First-principles data

formula	symmetry	system	theory	remark	result
reaction Ru(cymene)(tmm)* → Ru(cyclo[C(C(CH3)2)CHCHC(CH3)CHCH])(tmm)* + H* on Ru(0001) precovered with 7.5 O per nm²	-	1.59 nm² cell, cymene: p-cymene, tmm: trimethylenemethane	harmonic transition-state theory on rev-vdW-DF2	this method missed its lab check on clean surfaces' barriers; the barrier may be too high, as the path starts above the reactants' lowest state; may be too fast, as any rise to the separated fragments isn't counted	log10 of the forward rate constant in s⁻¹ (200 °C) 1.1; log10 of the forward rate constant in s⁻¹ (300 °C) 3.1; log10 of the forward rate constant in s⁻¹ (400 °C) 4.5
gaseous NiH(GeH3)Cl2	-	-	r2SCAN-D4//ωB97X-D3(BJ)	spin-contaminated; a species has a lower, rearranged form	energy of the triplet relative to the singlet 7.2 kJ/mol
(101) surface of α-cristobalite SiO$_2$ with 4.9 Q³ silanols/nm²	-	band of the O-H stretch of OH bonded to Si (2 modes per cell) at the reacting site after the step O-Hf(C5H5)2Cl* + H2O → O-Hf(C5H5)2(OH)* + HCl (earlier: HfCp2Cl2 binds at O-H and loses Cl as HCl), 1.6 nm² supercell	rev-vdW-DF2	not checked against measurements; the product may have lower forms	infrared intensity (per cell, field normal to the surface) 40 km/mol
inward diffusion of F at the Si-terminated tetragonal MoSi2(112) surface	-	the most weakly bound atom of an adsorbed layer of 9.7 F atoms/nm² (8 per cell), with the others left on the surface, from its most stable site on the surface to that up to 2.15 Å deep	rev-vdW-DF2 + harmonic transition-state theory	not checked against measurements; a whole plane shifted sideways, so it may depend on the slab's size; a lower route may have been missed; rough, as the saddle is mainly a motion of other atoms	log10 of the rate constant in s⁻¹ (200 °C) -48.1; log10 of the rate constant in s⁻¹ (300 °C) -37.5; log10 of the rate constant in s⁻¹ (400 °C) -30.1
a-In$_2$O$_3$	-	O atom (bonded to 3 In; 2.71 Å from the defect) at an O vacancy (charge 0; the missing O was bonded to 4 In; nearest metals In at 2.0 Å, In at 2.2 Å, In at 2.5 Å, In at 2.5 Å and In at 3.4 Å)	r²SCAN	not checked against measurements; a learned potential made the glass; it may ionize in a larger cell; with the core hole its sign may differ	initial-state O 1s binding-energy shift (relative to its element's mean in the defect-free film) -0.37 eV; initial-state O 1s binding-energy shift (relative to the same atom without the defect) 0.09 eV
Si	Fd$\bar{3}$m	Hf_Si at the perfect screw dislocation, Burgers vector 1/2⟨110⟩, line along ⟨110⟩, core structure: glide set, reconstructed with a double period, one defect per 15.4 Å of line	r²SCAN	this method missed its lab check	binding energy to the dislocation (positive if they attract, Fermi level 0.21 eV above the valence band) 1.69 eV; binding energy to the dislocation (positive if they attract, Fermi level 0.57 eV above the valence band) 1.69 eV
monoclinic HfO$_2$	-	vacancy on the O sublattice complexed with a W substitutional on Hf, charge +1, spin 1/2, on the O site with 4 Hf at a mean 2.20 Å, about C1 symmetry, nucleus: O with 1 W at 1.94 Å and 2 Hf at 2.13 to 2.16 Å, 1.94 Å from the atom with the most spin	r2SCAN on HSE06 geometries	-	net spin on the atom (in its Voronoi cell) 0.054 electrons
bare Ag(111)	-	ordered monolayer of the carboxylic acid C11H5F17O2 (R-COOH → RCOO* + ½ H2, R = 1H,1H,2H,2H-perfluorodecyl), 2.78 molecules per nm², 1 per cell	r2SCAN+rVV10 on rev-vdW-DF2 geometries	this kind of calculation missed its lab check; such changes were mostly too negative	change in work function on coating 1.29 eV
SiO$_2$/Si$_{0.5}$Ge$_{0.5}$(001) strained to Si	-	Ge atom (bonded to 2 Si at 2.41 to 2.58 Å and 2 Ge at 2.45 to 2.46 Å; 4.2 Å from the defect's centre; 7.7 Å into the Si0.5Ge0.5 from the other interface) at interstitial H (charge -1; 7.9 Å into the Si0.5Ge0.5 from the interface) in a stack	r2SCAN ΔSCF on HSE06 geometries	atoms' shifts narrowly missed their lab check; one small model of the interface; the alloy is an ordered stand-in	core-level Ge 2p binding-energy shift (relative to the same atom without the defect) -0.71 eV
HfZrO$_4$	Pc	Ti substitutional on Hf, total magnetic moment 2 μB for q = +2 and 1 μB for q = +1	HSE	the same atoms are lower as another defect; such energies were too low in their lab check	vertical emission energy if radiative (electron capture at charge +2) 3.88 eV
clean hexagonal La$_2$O$_3$(0001)	-	surface O atom (bonded to 4 La; 0.9 Å below the adsorbate-free surface's top heavy atom) beside reacted SiCl4 (split into Cl3Si (on La and O) and Cl (on La)), adsorbate coverage of 0.83 per nm²	r2SCAN ΔSCF on r2SCAN+rVV10 geometries	its lab check passed, but had no case like this; other products may be lower; a little less sure, as it converged slowly	core-level O 1s binding energy (from the vacuum level of the adsorbate-free surface, calibrated to one measured line) 532.90 eV
F_O in amorphous Ga-Zn oxide (Ga:Zn = 5:1)	-	+1 charge state, F as fluoride coordinated to Ga (1.97 Å) and Zn (2.11 Å)	r²SCAN	a learned potential made the glass	highest harmonic wavenumber of the defect's atoms, with the host held 416 cm-1; Bader charge of that F -0.81 e
Al4Sb3As	P-43m	C on As's site, an ordered alloy	HSE	-	distance from the C atom to its nearest neighbour, Al (charge 0) 2.03 Å; displacement of the C atom from the lattice site (charge 0) 0.02 Å; distance from the C atom to its nearest neighbour, Al (charge -1) 2.04 Å; displacement of the C atom from the lattice site (charge -1) 0.01 Å
hydrogen interstitial close to the amorphous La$_2$O$_3$/amorphous HfO$_2$ interface	-	a-La$_2$O$_3$ side, 5.3 Å from interface 2, nearest neighbors 1 La and 1 O (q = +1), 3 La (q = -1)	HISS	one site in one model; includes a wider rearrangement of the stack; the H stays a proton, with its electrons on the stack's own atoms; the same calculation in HSE06 missed its lab check	effective correlation energy U (charge 0) -2.05 eV
wurtzite GaN	P63mc	Sc on Ga's site next to Sc on Ga's site, charge 0	r²SCAN	-	Bader charge of N (one atom 1.2 Å from the defect's centre) -1.71 e; Bader charge of N (one atom 2.2 Å from the defect's centre) -1.68 e; Bader charge of N (mean over 2 atoms 2.6 Å from the defect's centre) -1.67 e; Bader charge of Ga (one atom 2.8 Å from the defect's centre) 1.61 e; Bader charge of N (mean over 2 atoms 3.2 Å from the defect's centre) -1.67 e; Bader charge of N (one atom 3.5 Å from the defect's centre) -1.67 e
Re_5 cluster supported on a MoTe$_2$ monolayer	-	unreacted on the surface	rev-vdW-DF2	the same calculation in r2SCAN+rVV10 missed its lab check; rests on an intact structure that is metastable against reacting with the surface; the flat form isn't level	energy of the heaped or upright form less the flat-lying form -1.83 eV
Na substituting for Ru in amorphous Ru$_{80}$P$_{20}$	-	averaged over sites	r²SCAN	not checked against measurements; a learned potential made the glass	substitution energy (against bulk Na and bulk Ru) 1.50 eV
(10$\bar{1}$0) surface of AlN with one NH$_2$ group on each outermost aluminum atom and one hydrogen atom on each outermost nitrogen atom	-	reaction N-AlMeCl* + NH2 → N-AlMe(NH2)* + Cl (ligand's substitution by a radical; following N-H* + AlMe2Cl → N-AlMeCl* + CH4; the grafted Al is bonded to one N and one NH2 of the surface), 0.93 nm² surface cell	transition-state theory on rev-vdW-DF2//r2SCAN+rVV10	not checked against measurements; the products lie above the transition state	log10 of the rate of crossing the barrier in s⁻¹ (from the gas at 1 Torr, per free site, 100 °C) -2.2; log10 of the rate of crossing the barrier in s⁻¹ (from the gas at 1 Torr, per free site, 200 °C) -1.4; log10 of the rate of crossing the barrier in s⁻¹ (from the gas at 1 Torr, per free site, 300 °C) -0.8; log10 of the rate of crossing the barrier in s⁻¹ (from the gas at 1 Torr, per free site, 400 °C) -0.3; log10 of the rate constant of crossing the barrier in s⁻¹ (from the adsorbed state, 100 °C) 3.5; log10 of the rate constant of crossing the barrier in s⁻¹ (from the adsorbed state, 200 °C) 4.8
Hf	P63/mmc	in shear on (0001) along [2-1-10], other stresses relaxed	r²SCAN	-	true shear stress (at 1.4% shear strain) 0.87 GPa; true shear stress (at 3.5% shear strain) 2.16 GPa; true shear stress (at 7% shear strain) 4.13 GPa; true shear stress (at 10.5% shear strain) 5.61 GPa; true shear stress (at 14% shear strain) 6.48 GPa; true shear stress (at 17.5% shear strain) 6.85 GPa
complexation reaction [NbO(OH)3(H2O)2] + C2H4O2 ⇌ [NbO(C2H3O2)(OH)2(H2O)2] + H2O in aqueous medium	-	ligand, in any protonation state: acetate	PBE0-D3(BJ)/SMD//B3LYP-D4 with 12 explicit outer waters	not checked against measurements, and ωB97M-V/SMD's mean absolute error on binding constants is 2.5 log units	log10 of the equilibrium constant at 25 °C 2.8
diffusion of the Si self-interstitial along the coincidence interface of C54 TiSi2(001) with N-terminated TiN(111)	-	7:19 surface cell match, 4.2° rotation, TiN strained by -3.1% and -3.6%, a < b < c setting	GGA-PBEsol	the same calculation in r2SCAN missed its lab check; an idealized interface	segregation energy from the same defect in bulk TiSi2 (negative if bound) -2.14 eV
amorphous multicomponent oxide with In, Ga and Zn cations in a mole ratio of 1:2:1	-	O atom (bonded to 2 Ga and 1 Zn; 2.80 Å from the defect) at an O vacancy holding one H (charge +1; as H on metal; the missing O was bonded to 2 In, 1 Ga and 1 Zn; nearest metals Zn at 2.0 Å, In at 2.2 Å, In at 2.3 Å, Ga at 2.5 Å and In at 3.3 Å)	r²SCAN	not checked against measurements; a learned potential made the glass; without the cell's charged background, about 0.2 eV higher per unit of positive charge; with the core hole its sign may differ	initial-state O 1s binding-energy shift (relative to its element's mean in the defect-free film) -0.06 eV; initial-state O 1s binding-energy shift (relative to the same atom without the defect) 0.01 eV
NH2 adsorbed on Ge(111), with one Cl on each top Ge atom	-	coverage 0.80 per nm², intact	ωB97M-V//r2SCAN+rVV10	not checked against measurements; distant slab atoms move, so it may depend on the cell's size	adsorption energy (negative if bound) -0.98 eV
As replacing Si at the (114)[1$\bar{1}$0] STGB in C11b WSi$_2$	-	solute on the Si site 0.2 Å away from the interface plane, boundary area of 0.82 nm² per solute atom	r²SCAN	not checked against measurements	segregation energy from a substitutional site in bulk WSi2 (negative if bound) -0.24 eV
amorphous gallium zinc oxide with an atomic Ga:Zn ratio of 1:1	-	O atom (bonded to 1 Ga and 2 Zn; 3.82 Å from the defect) at interstitial H (charge -1; as a hydroxyl; nearest metals Ga at 2.5 Å, Zn at 2.6 Å, Zn at 2.7 Å, Ga at 2.7 Å and Ga at 3.6 Å)	LAK on r2SCAN geometries	such values missed their lab check; a learned potential made the glass; metals trap two of the electrons; includes a lasting rearrangement of the glass; the sign means little, as η is near 1	quadrupole coupling C_Q of ¹⁷O -3.53 MHz
SiHCl$_3$(g) + Si(CH$_3$)$_3$(N(CH$_3$)$_2$)(g) → SiCl$_3$N(CH$_3$)$_2$(g) + SiH(CH$_3$)$_3$(g)	-	-	transition-state theory with Eckart tunneling on PBE0-D3(BJ)//ωB97X-D3(BJ)	not checked against measurements	log10 of the rate constant in cm³ molecule⁻¹ s⁻¹ (100 °C, high-pressure limit) -29.7; log10 of the rate constant in cm³ molecule⁻¹ s⁻¹ (200 °C, high-pressure limit) -27.0; log10 of the rate constant in cm³ molecule⁻¹ s⁻¹ (300 °C, high-pressure limit) -25.1; log10 of the rate constant in cm³ molecule⁻¹ s⁻¹ (400 °C, high-pressure limit) -23.8
a single Al adatom on Ti(0001) under 1.5% of biaxial compression	-	-	transition-state theory on r2SCAN+rVV10 with PBEsol's prefactor	not checked against measurements; only a scale, as the barrier is under 3 kT	rate per path of hopping in the easiest direction (100 °C) 2.7e+11 s⁻¹; rate per path of hopping in the easiest direction (250 °C) 5.7e+11 s⁻¹; rate per path of hopping in the easiest direction (400 °C) 8.7e+11 s⁻¹
Ru substituting for Ni at the coincidence interface of NiAl(110) with bcc Ta(110)	-	one solute atom per 0.70 nm², matched at 2:3 surface cells, rotated by 0°, Ta strained by 0.1% and 0.1%	RPBE	the same calculation in r2SCAN missed its lab check; an idealized interface, with no sites tried inside the Ta; the conductor would break within itself first	Rice-Wang change in the work of separation per solute atom (negative if embrittling) (solute on the Ta fracture surface) 0.98 eV
GaSb (F-43m) with Zn on 3.12% of the Ga sites (5.5×10²⁰ cm⁻³)	-	periodic array of neutral dopants, at the undoped r2SCAN+rVV10 lattice, no spin-orbit coupling	r²SCAN	not checked against measurements	Fermi level below the valence band edge (undoped host with as many holes in rigid bands) 0.254 eV; density of states at the Fermi level (undoped host with as many holes in rigid bands) 3.4e+21 per eV per cm³
extra Ta atom in fluorosilicate glass (SiOF) with 7% F	-	q = +2, midgap Fermi level, mean over the most stable site in each supercell	r2SCAN+rVV10 on r2SCAN geometries	not checked against measurements; the glass is a bond-switching model	solution energy (against bulk Ta) 5.20 eV; solution energy (against a free Ta atom) -3.11 eV
reaction Al(CH3CH(CH2)CH3)(dmap)* → Al(CH3CH(CH2)CH3)* + dmap* on Al/Cu-terminated η2-CuAl(001) (axes b < c < a)	-	dmap: 1-dimethylamino-2-propoxide	harmonic transition-state theory on rev-vdW-DF2	this method missed its lab check on barriers; DFT didn't follow the whole path	log10 of the forward rate constant in s⁻¹ (200 °C) -1.9; log10 of the forward rate constant in s⁻¹ (300 °C) 0.7; log10 of the forward rate constant in s⁻¹ (400 °C) 2.6; log10 of the backward rate constant in s⁻¹ (300 °C, per site at unit coverages) 3.9
polar orthorhombic ZrO$_2$ (space group Pca2_1) with 3.12% of the cations replaced by Al and 1.56% of the anions replaced by H	-	zero stress, single Zr$_{31}$AlO$_{63}$H SQS cell, homogeneous polarization switching with polar and spacer layers interchanged	HSE06 on r2SCAN+rVV10 geometries	not checked against measurements	switching barrier 38.2 meV per formula unit